Crystal, Space group, System, Method, Remark, Result
CuPt-ordered InGaSb2, -, -1.5% biaxial strain in the (0001) plane, DFT (r2SCAN), -, E_strain 4.904 meV atom⁻¹; half-trace of the in-plane stress tensor (compression negative) -1.656 GPa
SbGa2As3, Imm2, -, DFT (r2SCAN), doubtful: it includes the strain energy of another functional's geometry, formation energy per atom -0.10 eV/atom
FeNiSn2, P6/mmm, at 3 GPa, DFT-PBEsol, -, ΔV/V0 -2.270 %
AuScO2, R-3m, -, DFT (r2SCAN), doubtful: it includes the strain energy of another functional's geometry, formation energy per atom -2.43 eV/atom
BaCr2Bi2O, P4/mmm, -, DFT-PBE, -, N(E) within ~0.2 eV of EF 0.683 states/eV per atom; spin polarization ratio near the Fermi energy 78.81 %; largest single-site spin moment (m_max) 3.011 Bohr magnetons
Zn3B2Ge3C2, P-6m2, -, DFT-PBEsol, -, N(E) within ~0.2 eV of EF 0.206 states/eV per atom
LaYAl2O6, P4/mmm, -, TPSS, -, calculated VBM–CBM gap 3.18 eV
LaMn4Al8, I4/mmm, -2.25% biaxial strain in the (001) plane, MACE-MPA-0 (machine-learned potential), -, V/N 15.1 Å3/atom
WRuN, P4/nmm, -2.4% uniaxial strain along [100], DFT-PBEsol, -, N(E) within ~0.2 eV of EF 0.698 states/eV per atom; E_strain 11.23 meV atom⁻¹; σ_uniaxial (tensile > 0) -13.33 GPa
inverse perovskite Sr3SnO, -, -, DFT-PBEsol, -, formation energy per atom -1.59 eV/atom
TaTi3Si4, Pmmm, +0.5% biaxial strain in the (100) plane, DFT-PBE, -, V/N 15.1 Å3/atom
HfSnO4, R-3m, at 2.5 GPa, DFT-PBEsol, -, "lowest optical phonon frequency at Γ (imaginary shown as negative) 114.1 cm⁻¹; relative permittivity εr (electronic contribution, averaged over directions) 5.384; mean long-wavelength refractive index 2.320; birefringence n∥ − n⊥ relative to the optic axis -0.052"